P2Te3 [Pnma], -2% biaxial strain in the (100) plane; PBE+D3(BJ); longest Te bond length in the first coordination shell: 3.011 Å; strain along the (100) plane normal: 1.526 %
monoclinic ordered Cd0.25Hg0.75Se0.5Te0.5 [Pm], (001) in-plane biaxial strain of -3.6%; DFT (PBEsol); longest Te bond length in the first coordination shell: 2.818 Å; strain along the (001) plane normal: 3.232 %